Calculated properties

| Crystal | Symmetry | Theory | Result |
|---|---|---|---|
| BaO2 | P63/mmc | DFT-HSE06 | theoretical Eg 4.43 eV |
| CaThSi2Se6 | R3 | rev-vdW-DF2 | average volume per atom 27.9 Å^3/atom |
| YPt | Pm-3m | DFT-r2SCAN | modulus of rigidity 40 GPa; Young's modulus (Y) 109 GPa |
| Cs4CuO4 | P-42_1c | DFT-r2SCAN | theoretical minimum direct band gap 0.96 eV |